Calculated properties

We ran DFT-HSE06 on a Ti_Hf-N_O pair in baddeleyite-type HfO₂ (charge +2, spin 1/2, on the O site with 3 Hf at a mean 2.08 Å, about C1 symmetry, nucleus: Hf with 6 O at 2.04 to 2.23 Å and 1 N at 2.34 Å, 2.34 Å from the atom with the most spin) and found that its net unpaired spin inside the atomic Voronoi polyhedron is -0.004 electrons and its atomic d spin population ρ_d (PAW sphere) is -0.005 electrons.